Calculated properties

parallel-aligned MgI2 homobilayer with AbC/AbC registry, stacking written from the bottom layer up, anion sites capitalized; r²SCAN+rVV10 (remark: not checked against measurements); valence band maximum relative to the vacuum above (at Γ) -6.715 eV; share of the valence band maximum on layer 1 from the bottom 50 %; share of the valence band maximum on layer 2 from the bottom 50 %; conduction band minimum relative to the vacuum above (at M) -2.516 eV; share of the conduction band minimum on layer 1 from the bottom 50 %; share of the conduction band minimum on layer 2 from the bottom 50 %
PtSSe monolayer on a GaS monolayer in AbbA CbA stacking, with PtSSe ordered Se-Pt-S from the bottom, atomic planes listed from the bottom, A/B/C for anions, layers strained to share one in-plane unit cell; HSE06 on r²SCAN+rVV10 geometries (remark: not checked against measurements); valence band maximum relative to the vacuum above (at 0.03 of the way from Γ to K) -6.922 eV; share of the valence band maximum on layer 1 from the bottom 0.00 %; share of the valence band maximum on layer 2 from the bottom 100 %; conduction band minimum relative to the vacuum above (at 0.46 of the way from Γ to M) -4.634 eV; share of the conduction band minimum on layer 1 from the bottom 3 %; share of the conduction band minimum on layer 2 from the bottom 97 %
SnSSe(S-Sn-Se)/GaSe in AbbA CaB stacking, SnSSe on top and its atoms listed from the bottom, atomic planes listed from the bottom, A/B/C for anions, layers strained to share one in-plane unit cell; DFT-LDA (remark: not checked against measurements); valence band maximum relative to the vacuum above -5.650 eV; conduction band minimum relative to the vacuum above -5.353 eV
a 6-layer stack of MoS2 in AbA CaC AbA CaC AbA BcB stacking, sites lettered from the bottom, anions in capitals; rev-vdW-DF2 (remark: not checked against measurements); valence band maximum relative to the vacuum above -5.597 eV; conduction band minimum relative to the vacuum above -4.678 eV
6-layer WS2 film with stacking AbA BcB CaC BcB CaC BcB, lettered from the bottom, stacking written from the bottom layer up, anion sites capitalized; optB86b-vdW (remark: not checked against measurements); valence band maximum relative to the vacuum above -5.284 eV; conduction band minimum relative to the vacuum above -4.201 eV
a bilayer of α-In2Se3-type In2S3 (fourfold side down) on α-In2Se3-type In2S3 (fourfold side up) in AcBbA BcCaB stacking, at -2% biaxial strain, sites lettered from the bottom, anions in capitals; optB86b-vdW (remark: not checked against measurements; a layer's own planes slip at some shifts, so it may keep its form only by symmetry); valence band maximum relative to the vacuum above -7.047 eV; conduction band minimum relative to the vacuum above -6.086 eV
single-layer SnS-type PbSnS2 with upper Sn/S and lower Pb/S atoms, relaxed from a polar start; r²SCAN+rVV10 (remark: not checked against measurements); valence band maximum relative to the vacuum above (at 0.80 of the way from Γ to X) -5.006 eV; conduction band minimum relative to the vacuum above (at Γ) -3.222 eV
an NbOI2-type monolayer of NbOCl2, at -2% biaxial strain, relaxed from a polar start; r²SCAN (remark: not checked against measurements); valence band maximum relative to the vacuum above -6.322 eV; conduction band minimum relative to the vacuum above -5.294 eV
GaS monolayer on a polar CuGaP2Se6 monolayer, cells: √3×√3 on 1×1, rotation: 30°, strained to fit: polar layer, its dipole: toward GaS, its contact side: with Cu; rev-vdW-DF2 (remark: not checked against measurements); valence band maximum relative to the vacuum above -5.447 eV; conduction band minimum relative to the vacuum above -4.565 eV
a bilayer of GaSe-type In2SSe (S-In-In-Se from the bottom) in AbbA CaaC stacking, sites lettered from the bottom, anions in capitals; HSE06 on r²SCAN+rVV10 geometries (remark: not checked against measurements); valence band maximum relative to the vacuum above (at 0.19 of the way from Γ to K) -6.243 eV; share of the valence band maximum on layer 1 from the bottom 59 %; share of the valence band maximum on layer 2 from the bottom 41 %; conduction band minimum relative to the vacuum above (at Γ) -4.200 eV; share of the conduction band minimum on layer 1 from the bottom 38 %; share of the conduction band minimum on layer 2 from the bottom 62 %
antiparallel bilayer of GaSe-type AlSe on ZrS2 in AbC AccA stacking, atomic planes listed from the bottom, A/B/C for anions, layers strained to share one in-plane unit cell; DFT-LDA (remark: not checked against measurements); valence band maximum relative to the vacuum above -6.014 eV; conduction band minimum relative to the vacuum above -5.388 eV
an antiparallel bilayer of CdI2-type ZnBr2 on SnSe2 in AbC AcB stacking, sites lettered from the bottom, anions in capitals, strained to a common lattice; r²SCAN+rVV10 (remark: not checked against measurements); valence band maximum relative to the vacuum above (at 0.24 of the way from Γ to M) -6.144 eV; share of the valence band maximum on layer 1 from the bottom 100 %; share of the valence band maximum on layer 2 from the bottom 0.00 %; conduction band minimum relative to the vacuum above (at M) -5.069 eV; share of the conduction band minimum on layer 1 from the bottom 98 %; share of the conduction band minimum on layer 2 from the bottom 2 %
an α-In2Se3-type monolayer of AlGaS2Se (S-Al-Se-Ga-S from the bottom), the polar form is the one with its fourfold metal below, in the reversed form with its fourfold metal above, on the polar form's lattice; r²SCAN+rVV10 (remark: not checked against measurements); valence band maximum relative to the vacuum above (at 0.12 of the way from Γ to M) -5.184 eV; conduction band minimum relative to the vacuum above (at Γ) -3.489 eV
a 3-layer stack of α-In2Se3-type Ga2Se3 (fourfold side down) in AbBcA BaAcB AbBcA stacking, sites lettered from the bottom, anions in capitals; rev-vdW-DF2 with spin-orbit coupling (remark: not checked against measurements; rough, as the gap is nearly or fully closed); valence band maximum relative to the vacuum above (at 0.29 of the way from Γ to M) -6.168 eV; share of the valence band maximum on layer 1 from the bottom 0.00 %; share of the valence band maximum on layer 2 from the bottom 0.00 %; share of the valence band maximum on layer 3 from the bottom 100 %; conduction band minimum relative to the vacuum above (at 0.04 of the way from Γ to K) -6.239 eV; share of the conduction band minimum on layer 1 from the bottom 3 %
SnSSe/SnSe2 heterobilayer (top/bottom) in AbC/BaC stacking, upper layer S-Sn-Se bottom to top, atomic planes listed from the bottom, A/B/C for anions, layers strained to share one in-plane unit cell; optB86b-vdW (remark: not checked against measurements); valence band maximum relative to the vacuum above -5.853 eV; conduction band minimum relative to the vacuum above -5.362 eV
a parallel bilayer of GaSe in AbbA BccB stacking, under a vertical pressure of 8 GPa, sites lettered from the bottom, anions in capitals; optB86b-vdW (remark: not checked against measurements); valence band maximum relative to the vacuum above -5.274 eV; conduction band minimum relative to the vacuum above -4.217 eV